First-principles data

According to PBEsol, GeHfRu₂ (P4/mmm) (remark: without LO-TO splitting) has a maximum zone-center phonon frequency (no LO-TO splitting) of 237 cm-1. At the r2SCAN+SOC level, AgZnZr (I4mm) shows an atomic volume of 17.9 Å3/atom.